Computed values

GaHF2 (space group P4/mmm) | DFT-PBE | volume: 13 Å^3/atom
P (space group Cmce) | r²SCAN+D3(BJ) (remark: doubtful: it relaxed to a cell whose proportions differ from the given one's by over 8%) | N(E) within ~0.2 eV of E$_F$: 0.012 states/eV per atom
ordered W$_{0.5}$Mo$_{0.5}$Ge$_{0.75}$Si$_{1.25}$ (space group No. 6), +3% uniaxial strain along [010] | DFT-PBE (remark: doubtful: the average over energy may be far from the value at the Fermi level itself, and can even change the other way) | N(E) within ~0.4 eV of E$_F$: 0.164 states/eV per atom
ordered CdS$_{0.5}$Se$_{0.5}$ (space group No. 156), -2.4% biaxial strain in the (0001) plane | Stillinger-Weber (force field) | strain energy: 12.27 meV atom⁻¹ | average in-plane normal stress (+ tensile, − compressive): -3.223 GPa